## gaseous YCl2(OtBu), name: (tert-butoxo)dichloroyttrium
ωB97X-D3(BJ) results
distance from the yttrium centre to a ligand chlorine atom: 2.467 Å
distance between Y and O: 1.977 Å
chlorine–yttrium–chlorine angle: 124 deg
Cl–Y–O angle: 118 deg

## the gas-phase silylation YCl3 + Si2Cl6 → Y(SiCl3)Cl2 + SiCl4
ωB97X-D3(BJ) results
R_Y–Cl (reacting bond in reactant 1): 2.43 Å
Mayer bond order of the first reactant's reacting yttrium–chlorine bond: 1.02
Hirshfeld charge q_Y in reactant 1: 0.87 e
Si-Si bond length (reacting bond, second reactant): 2.31 Å
Mayer bond index of the reacting Si–Si bond of the second reactant: 0.90
q_Hirshfeld(Si) at the reaction site in reactant 2: 0.24 e